{"formula": "orthorhombic Cu3PtY3", "sg": "Imm2", "xc": "r²SCAN", "density of states at the Fermi level [per eV per atom]": 0.73}
{"formula": "rhombohedral Ga3Ir4Mg", "sg": "R-3m", "xc": "r²SCAN", "density of states at the Fermi level [per eV per atom]": 0.14}
{"formula": "MgCoSb", "sg": "R-3m", "xc": "r²SCAN", "density of states at the Fermi level [per eV per atom]": 0.47}
{"formula": "VFe2Rh5", "sg": "Pbam", "xc": "r²SCAN", "density of states at the Fermi level [per eV per atom]": 0.46}
{"formula": "Ni3Ge2S2", "sg": "R-3m", "xc": "r²SCAN", "density of states at the Fermi level [per eV per atom]": 0.59}
{"formula": "rhombohedral Ca4N8Th3U", "sg": "R-3m", "xc": "r²SCAN", "density of states at the Fermi level [per eV per atom]": 0.31}
{"formula": "orthorhombic Ca3Cu2Sb3", "sg": "Cmcm", "xc": "r²SCAN", "density of states at the Fermi level [per eV per atom]": 0.27}
{"formula": "orthorhombic Cu2Mg2Pt3", "sg": "Cmmm", "xc": "r²SCAN", "density of states at the Fermi level [per eV per atom]": 0.31}
{"formula": "cubic CuIrScSn", "sg": "F-43m", "xc": "r²SCAN", "density of states at the Fermi level [per eV per atom]": 0.48}
{"formula": "monoclinic Al3Cu2Sr2", "sg": "C2/m", "xc": "r²SCAN", "density of states at the Fermi level [per eV per atom]": 0.38}
{"formula": "hexagonal Pt2Te", "sg": "P6_3/mmc", "xc": "r²SCAN", "density of states at the Fermi level [per eV per atom]": 0.50}
{"formula": "trigonal Bi2CaPd6", "sg": "P-3m1", "xc": "r²SCAN", "density of states at the Fermi level [per eV per atom]": 0.49}
{"formula": "orthorhombic Al2CoTi", "sg": "Cmcm", "xc": "r²SCAN", "density of states at the Fermi level [per eV per atom]": 0.53}
{"formula": "hexagonal titanium monosulphide (TiS)", "sg": "P6_3/mmc", "xc": "r²SCAN", "density of states at the Fermi level [per eV per atom]": 0.71}
{"formula": "Y3FeGa3Ge2", "sg": "P-62m", "xc": "r²SCAN", "density of states at the Fermi level [per eV per atom]": 0.18}
{"formula": "orthorhombic Fe2O6SrY", "sg": "Pmn2_1", "xc": "r²SCAN+U", "density of states at the Fermi level [per eV per atom]": 0.21}